First-principles data

We ran PBE+D3(BJ) on Nb substituting for W in WMoSe2Te2 in P3m1 (1 in 4) and found that its lattice parameter along the a axis is 3.409 Å, its cell length c is 13.01 Å, its average distance from the impurity site to the 6 nearest atoms is 2.656 Å and its per-atom volume change ΔV/V_0 is 0.295 %.

We ran DFT-PBEsol on the (110) surface plane of monoclinic Mn2V2O7 (manganese pyrovanadate) in C2/m (10.0-Å-thick slab) and found that its IP is 5.35 eV. Measurements on Mn2V2O7 (phase not stated) find an ionisation energy of 5.5 eV (n-type film, UPS).

We ran PET-OMAD-S (machine-learned potential) on hexagonal ClNTi2 in P-6m2 and found that its softest optical mode frequency at q = 0 (negative if unstable) is 213.2 cm⁻¹.

We ran DFT-PBEsol on orthorhombic AuNiSn8 in C222 and found that its electronic density of states near the Fermi level (within about 0.2 eV) is 0.363 states/eV per atom.

We ran vdW-DF on the (11-20) rhombohedral AlGaO3 surface in R3c (9.8-Å-thick slab) (remark: doubtful: it includes the strain energy of another functional's geometry) and found that its surface formation energy is 1.70 J m-2.

We ran HSE06@PBE on the (010) surface of HfMoO5 in Cm (7.7 Å film) (remark: doubtful: the cells may differ in a second way, such as a distortion that only some of them made, so their differences needn't come from the stated change) and found that its calculated minimum direct band gap is 4.127 eV.

When tetragonal KLaO6Ti2 in I-42m is calculated with DFT-PBE (remark: without LO-TO splitting), the highest phonon wavenumber at q = 0 (without LO–TO splitting) is 768 cm⁻¹.

We ran rVV10 on a two-dimensional crystal of BiI3-type ferric chloride (layer count 2) (remark: not the ground state) and found that its cleaving energy is 0.26 J m-2.

When Br_Se in hexagonal SSeW in P-6m2 (on 1 of 8 sublattice sites) is calculated with PBE+D3(BJ), the lattice parameter along the a axis is 3.205 Å, the cell length c is 12.60 Å, the average distance from the impurity site to the 3 nearest atoms is 2.627 Å and the per-atom volume change ΔV/V_0 is 0.463 %.

We ran r2SCAN+D4 on the (0001) rh-indium oxide surface (9.7-Å-thick slab) and found that its conduction band minimum below the vacuum level is 4.57 eV. Experimentally, In2O3 (Ia-3) has an electron affinity of 4.5 eV.

When monoclinic MoO4W in Cm is calculated with DFT (r2SCAN) (remark: doubtful: it includes the strain energy of another functional's geometry), the formation energy from the elements is -2.06 eV/atom.

We ran DFT-PBE on the (110) surface of fluorite-type PtAl2 in Fm-3m (8.4 Å film) and found that its mean nearest-neighbour (NN) spacing is 2.520 Å, its film thickness (nucleus to nucleus) is 6.126 Å and its smallest interatomic separation is 2.518 Å.

When the (001) surface plane of orthorhombic S (sulfur) in Cmmm (12.9-Å-thick slab) is calculated with PBE+D3(BJ), the electronic density of states near the Fermi level (within about 0.2 eV) is 0.496 states/eV per atom.

When the (0001) surface of hcp Mn in P63/mmc (4.0 Å film) is calculated with DFT (LDA) (remark: doubtful), the surface formation energy is 3.44 J m-2.

We ran DFT-PBEsol on S substituting for N in TaNbCN in P3m1 (1 in 9) and found that its electronic density of states near the Fermi level (within about 0.4 eV) is 0.468 states/eV per atom.

When neutral O_i in rock salt zinc oxide (supercell size: 32 atoms, chemical potential limit: O-rich) is calculated with DFT-PBE, the formation energy is 1.82 eV.

When tetragonal N2TiZr in P4/mmm is calculated with DFT-PBE, the lattice parameter along the a axis is 3.148 Å and the cell length c is 4.447 Å.

When a two-dimensional crystal of As4S3Se3 is calculated with revTPSS (remark: doubtful), the IP is 5.42 eV.

We ran DFT-PBE on monoclinic Bi2Sb2Se3Te3 in Pm and found that its average volume per atom is 33.5 Å³/atom.

We ran DFT (LDA) on trigonal In2PSb in P3m1 and found that its electronic density of states near the Fermi level (within about 0.2 eV) is 0.057 states/eV per atom.

When the (0001) trigonal tellurium surface (18.0-Å-thick slab) is calculated with BLYP (remark: doubtful: it includes the strain energy of another functional's geometry), the surface formation energy is 0.15 J m-2.

We ran MACE-MPA-0 (machine-learned potential) on trigonal Au3Ga4In2 in P-3m1 and found that its average volume per atom is 21.6 Å³/atom.

When the (11-20) surface of IrPd2NiSi2 in P3m1 (5.9 Å film) is calculated with DFT-PBE (remark: doubtful: it includes the strain energy of another functional's geometry), the surface formation energy is 1.63 J m-2.

We ran TPSS on the (100) surface of RuAl2 in I4/mmm (4.7 Å film) and found that its workfunction is 4.27 eV.

We ran vdW-DF-cx on the (100) orthorhombic GeSi surface in Pmma (7.9 Å slab, dangling bonds saturated with H) and found that its conduction band minimum below the vacuum level is 3.28 eV.

We ran PBE+D3(BJ) on the (10-10) 2H-gallium phosphide surface (10.0-Å-thick slab) and found that its conduction band minimum below the vacuum level is 3.71 eV. Measurements on GaP (cubic, F-43m) find an electron affinity of 4 eV.

We ran revPBE on the (100) surface plane of tetragonal HfO2 (hafnium oxide) in P42/nmc (10.7-Å-thick slab) and found that its conduction band minimum below the vacuum level is 1.67 eV. As measured, HfO2 (phase not stated) has an electron affinity of 2.7 eV.

When the (11-20) surface of GaAlN2 in R3m (9.4 Å film) is calculated with HSEsol, the calculated VBM–CBM gap is 3.28 eV.

When rhombohedral Al2GaInO6 in R3 is calculated with DFT-PBEsol, the average electron effective mass is 0.31 m_e.

We ran HSE06+D3(BJ) on a two-dimensional crystal of Al3GaSSeTe2 and found that its conduction band minimum below the vacuum level is 3.54 eV.

When rhombohedral CHfNZr in R3m is calculated with DFT-PBE, the electronic density of states near the Fermi level (within about 0.4 eV) is 0.249 states/eV per atom.

When a sheet of InGa5Se3S3 is calculated with PBEsol+D3(BJ) (remark: doubtful), the conduction band minimum below the vacuum level is 3.85 eV.